First-principles data

crystal, space group, case, theory, result
ScTiO, P4/nmm, -, OFR2, E_f -2.03 eV per atom
WSiC2, Pmc21, same cell size and shape as TiSiC2, HSE06, theoretical energy gap 0.00 eV